unsupported (111) nanosheet comprising 3 cationic layers of m-ZrO2 (P21/c), H2O coverage of 4 per 49 Å² on each side
functional: HSE06 on r2SCAN+rVV10 geometries
remark: this method missed its lab check; sensitive to the arrangement of H; the k-mesh can miss a band edge
bulk-referenced ionization potential (average of the two surfaces): 7.08 eV

a free-standing (001) film of 6 cation layers cut from tetragonal (P42/nmc) HfO2, indexed on a 3.6 × 3.6 × 5.2 Å cell, at -1.5% biaxial strain, bare
functional: one-shot HSE06 on r2SCAN+rVV10 orbitals and geometries
remark: this method missed its lab check; the k-mesh can miss a band edge
bulk-referenced ionization potential (average of the two surfaces): 9.02 eV

freestanding Hf0.5Zr0.5O2 membrane with (101) faces and 8 cation layers, derived from the polar oIII polymorph (Pca2_1), [001] polar axis, alternating Hf/Zr cation planes, F⁻ adsorption on the positive face and F-for-O substitution on the negative face, 1 of each per 74 Å² (1×2) cell
functional: r2SCAN+rVV10
remark: the same calculation in HSE06 missed its lab check; the k-mesh can miss a band edge
ionisation energy from the bulk band edge (polarisation's positive face): 7.10 eV
bulk-based ionization potential (IP) of the negative polar face: 7.65 eV

a free-standing (001) film of 3 cation layers cut from brookite (Pbca) TiO2, indexed on a 9.2 × 5.4 × 5.1 Å cell, bare
functional: one-shot HSE06 on r2SCAN+rVV10 orbitals and geometries
remark: this method missed its lab check; it may have no barrier to the lower form; only metastable; the k-mesh can miss a band edge
bulk-referenced ionization potential (average of the two surfaces): 8.14 eV

free-standing θ-Al2O3(100) slab (C2/m) with 6 cation layers, Miller indices referred to a 11.8 × 2.9 × 5.6 Å cell, 2×1 surface cell, 1 H2O adsorbed per 33 Å² cell on each surface
functional: r2SCAN+rVV10
remark: the same calculation in HSE06 missed its lab check; sensitive to the arrangement of H; the k-mesh can miss a band edge
bulk-referenced ionization potential (average of the two surfaces): 5.76 eV